First-principles data

Formula & Symmetry & System & Theory & Remark & 295 K resistivity of a square nanowire, 5 nm × 5 nm cross-section [μΩ-cm] & 295 K resistivity of a square nanowire, 10 nm × 10 nm cross-section [μΩ-cm] & 295 K resistivity of a square nanowire, 20 nm × 20 nm cross-section [μΩ-cm] & 295 K resistivity of a square nanowire, 50 nm × 50 nm cross-section [μΩ-cm] \\
\hline
hexagonal intermetallic CaZn₅ & No. 191 & Fuchs–Sondheimer p = 0, no grain-boundary scattering, averaged over orientations & PBEsol + a Boltzmann size-effect model & not checked against measurements; its bulk resistivity comes from a calculation that missed its lab check & 36.8 & 24.3 & 18.0 & 14.4 \\